First-principles data

## Co2HfGa (space group P4/mmm)
PBEsol results
remark: doubtful: the cell and its end members may not have kept one structure
E_mix (ref. CoGa and CoHf, both Pm-3m): -58.27 meV/atom